First-principles data

Within r2SCAN, a neutral O-site vacancy (next to 3 Al) in sillimanite (Al2SiO5) in Pnma, #62 (32-atom cell) is found to have an average displacement of first-nearest-neighbor atoms away from the defect site of -0.085 Å and a largest host-atom relaxation distance of 0.262 Å.
Within PBE+D3(BJ), an atomically thin sheet of WMoSe4 in C2/m, #12 (1 layer) is found to have an ionisation energy of 5.17 eV.
Within PBEsol, TlSe-type TlInSe2 (101) (10.4 Å film) is found to have an average nearest-neighbour interatomic distance of 2.697 Å, a film thickness t from the outermost nuclear positions of 8.600 Å and a shortest interatomic contact of 2.443 Å.
A neutral As-site vacancy (site 4 of 6) in InGa3Al2As6 in P3m1, #156 (36-atom cell) was studied in PBE, where its average displacement of first-nearest-neighbor atoms away from the defect site equals -0.149 Å and its largest host-atom relaxation distance equals 0.722 Å.
Within PBE, rock salt YBi in Fm-3m, #225 (remark: doubtful: it includes the strain energy of another functional's geometry) is found to have a formation energy of -0.91 eV atom⁻¹. When it is measured, the formation enthalpy is -44 kcal/mol, or -0.954 eV/atom (NaCl type).
Within PBE, NbMn (10-10) in R-3m, #166 (5.2 Å film) (remark: doubtful) is found to have a work function of 4.35 eV.
alpha-NaHg was studied in PET-OMat-S (machine-learned potential), where its formation energy equals -0.26 eV atom⁻¹. Experimentally, it has a formation enthalpy of -42.6 kJ/mol (298 K).
Ni2GeSi in P2_1/m, #11 was studied in r2SCAN, where its lattice parameter a equals 5.229 Å, its b-axis lattice constant equals 3.368 Å, its c lattice constant equals 5.726 Å, its ρ equals 7.184 g/cm³, its average nearest-neighbour interatomic distance equals 2.292 Å and its lattice angle β of the conventional cell equals 90.03 degrees.
A neutral Nb-on-Sb antisite in Nb6BiSb in Pm-3 (32-atom cell, from the pure elements) was studied in r2SCAN, where its defect formation enthalpy ΔH_f equals 1.48 eV.
Y2PBr3 in P4/mmm, #123 was studied in MACE-MPA-0 (machine-learned potential), where its C44 equals 10.86 GPa and its highest Γ-point phonon frequency of the simulation cell equals 205.0 cm⁻¹.
A neutral Cd-site vacancy in CdZnTe2 in R3m, #160 (28-atom cell) was studied in PBE (remark: doubtful: the moment doesn't fit the electron count, so bands are partly filled on this k-mesh), where its total spin magnetic moment of the cell equals 0.742 μ_B and its largest single-site spin moment (m_max) equals 0.075 μ_B.
ScCoSi (010) in Pnma, #62 (4.0 Å film) was studied in MACE-MPA-0 (machine-learned potential), where its surface formation energy equals 1.77 J m-2.
Within revPBE+D3(BJ), LaSH (100) in P4/nmm, #129 (8.1 Å film) (remark: doubtful: it includes the strain energy of another functional's geometry) is found to have a surface formation energy of 1.35 J m-2.
SrHfSb6 in P4/mmm, #123 was studied in PBEsol, where its calculated band-gap energy equals 0.00 eV.
Within PBE, beta-Ga2O3 (100) (17.9 Å film) is found to have an ionisation energy of 7.15 eV.
A Cl atom occupying an O lattice site (site 2 of 4) in LaYTa2O8 in P2, #3 (1 in 16) was studied in PBE, where its lattice parameter a equals 5.294 Å, its b-axis lattice constant equals 5.864 Å, its c lattice constant equals 5.455 Å, its mean dopant–nearest-neighbour distance equals 2.419 Å and its change in cell volume per atom equals 5.090 %.
Within PBE+D3(BJ), CdCl2 in P-4m2 is found to have a lattice parameter a of 4.053 Å, a ρ of 3.536 g/cm³, an average nearest-neighbour interatomic distance of 2.497 Å and a mean layer spacing of 5.241 Å. Measurements on CdCl2 (R-3m) find a density of 4.047 g/cm³ (298 K, specific gravity).
Within PBEsol, PdNiSi2 (010) in Pmn2_1, #31 (10.7 Å film) is found to have a surface formation energy of 1.92 J m-2.
Within PBE, the (111) surface of fluorite-type PtAl2 in Fm-3m (13.6 Å film) is found to have a work function of 4.24 eV.
HfZrN2 in P-6m2, #187 was studied in LDA, where its incompressibility equals 290 GPa.
An As atom occupying an O lattice site (next to 2 Hf) in Ba2HfZrO6 in P4/mmm, #123 (1 in 18) was studied in PBEsol, where its calculated highest occupied to lowest unoccupied eigenvalue gap equals 0.000 eV.
Cr6CdGe in Pm-3, #200 was studied in PBEsol, where its density of states within about 0.4 eV of the Fermi energy equals 0.744 states/eV per atom.
Mn2AlSb (100) in P2_1, #4 (9.9 Å film) was studied in PBE, where its work function equals 4.26 eV.
Within PBE, Li2TaNbO6 in R3, #146 is found to have a Debye temperature from elastic constants of 513.6 K.